With r2SCAN-L, we obtain for ordered Sn0.5Ge0.5In2Se4 in No. 160 a reflectivity at 589 nm of 31.51 %, an optical constant n at 589 nm of 3.324, an absorption index k at 589 nm of 0.846, an optical constant n at 193 nm of 1.277 and an absorption index k at 193 nm of 2.048.

Calculations on ordered Ag2Te0.5Se2.5 in No. 87 with r2SCAN yield a reflectivity at 589 nm of 53.18 %, an optical constant n at 589 nm of 2.934, an absorption index k at 589 nm of 3.097, an optical constant n at 193 nm of 1.111 and an absorption index k at 193 nm of 1.590.

With PBEsol, we obtain for fluorite-type AuAl2 (under +4.5% shear between [001] and [110]) a reflectivity at 589 nm of 24.87 %, an optical constant n at 589 nm of 2.093, an absorption index k at 589 nm of 1.256, an optical constant n at 193 nm of 0.709 and an absorption index k at 193 nm of 1.996.

With MS0, we obtain for Hf2Ir2Co2InPb in No. 115 a reflectivity at 589 nm of 47.01 %, an optical constant n at 589 nm of 4.839, an absorption index k at 589 nm of 1.560, an optical constant n at 193 nm of 1.750 and an absorption index k at 193 nm of 2.624.